Calculated properties

* tetragonal tungsten bronze Ta5Ba3O15: r²SCAN net moment 0.00 μB/atom
* W24N47Cl (P1): r²SCAN volume 20.4 Å³/atom
* barium calcium chloride (BaCa2Cl6) (No. 162): r²SCAN volume 31.7 Å³/atom
* Sr2B5O9(OH)·H2O (No. 1): r²SCAN density 3.23 g/cm³, energy above competing phases -3 meV/atom, cohesive energy 5.98 eV/atom
* titanium niobium selenide (TiNb3Se6) (No. 182): r2SCAN+rVV10 volume 20.4 Å³/atom
* potassium zinc zirconium sulfide (K2ZnZrS4) (No. 8): r²SCAN energy of formation -1.52 eV/atom
* K-Co-Ga compound KCoGa2 (No. 67): r²SCAN energy of formation -0.01 eV/atom
* NaMn5Ir4As (P4/nmm): r²SCAN energy of formation -0.50 eV/atom